crystal  symmetry  case  functional  result
Ba4TeI4  C2/m  (010) surface, 7.3 Å film  HSEsol  N(E) within ~0.2 eV of EF 0.589 states/eV per atom
BiScZr  I4/mmm, #139  neutral vacancy on the Bi sublattice, simulation box of 30 atoms  HSE06  N(E) within ~0.4 eV of EF 0.831 states/eV per atom